First-principles data

crystal & symmetry & method & mixing enthalpy with respect to P21/c Sr$_{2}$SiO$_{4}$ and P21/c Sr$_{2}$GeO$_{4}$ [meV/atom] \\
\hline
Sr8SiGe3O16 & P1 & GGA-PBEsol & 2.733 \\
Sr$_{8}$Si$_{3}$GeO$_{16}$ & #1 & GGA-PBEsol & 2.842 \\